Simulation summary

[SevenNet-l3i5 (machine-learned potential)] Ba2ZnBi2 (space group Ibam, No. 72): formation energy from the elements = -0.76 eV/atom